Computed values

low-density amorphous InGaZnO4 (4.75 g/cm³), Ga atom (bonded to 4 O at 1.81 to 1.90 Å) (the lower in coupling of 2 such), non-defective cell, melt-quench realization 1 / LAK on r2SCAN geometries (remark: such values missed their lab check; a learned potential made the glass) / ⁷¹Ga C_Q: -18.5 MHz